| crystal | symmetry | system | functional | remark | result |
|---|---|---|---|---|---|
| WHf<sub>44</sub>B<sub>90</sub> | Cmmm | - | r2SCAN | - | calculated band gap 0.0 eV |
| Ca3Pd4As4 | Immm | (121) surface | RPBE | on (121), next to As and Ca | DFT-RPBE O<sub>2</sub> dissociation barrier relative to the adsorbed molecule 0.104 eV; DFT-RPBE energy of side-by-side O<sub>2</sub> dissociation products -4.09 eV |
| MoScO<sub>4</sub> | Pbcn | - | PBE0 | - | net spin moment 0.0 μ_B/atom |
| Pt<sub>12</sub>ScB<sub>6</sub> | Cmc2<sub>1</sub> | - | r2SCAN | - | average volume per atom 14 Å³ per atom |
| Cs12Hg12InSb11Se36 | Cm | - | HSEsol | - | E<sub>form</sub> -0.6 eV per atom |
| AgAlTe2 | I-42d | - | r2SCAN | - | bulk modulus 47 GPa |
| CuPtCa | Imma | (211)-oriented surface | PBEsol | - | surface energy 1.3 J/m^2 |
| BiCrO3 | C2/c | - | r2SCAN+rVV10 | - | bulk modulus 151 GPa |
| CoMn<sub>3</sub>Si<sub>4</sub> | R3 | interstitial sulfur (S<sub>i</sub>) | r2SCAN | with one Si atom pushed out of its site | change in cell volume induced by one extra sulfur atom 21.2 Å³ |
| Al<sub>2</sub>ScB<sub>6</sub> | Pbam | - | r2SCAN | - | net spin moment 0.0 μ_B/atom |
| Ca3AlAs3 | Pnma | - | r2SCAN+rVV10 | - | calculated band gap 1.0 eV |
| Ir<sub>4</sub>Fe<sub>5</sub> | I4/mmm | - | r2SCAN | - | ρ 14.65 g cm⁻³; decomposition energy ΔE<sub>d</sub> (compound minus competing phases) 138 meV atom⁻¹; E<sub>coh</sub> 5.81 eV per atom; DOS at E<sub>F</sub> 0.76 per eV per atom |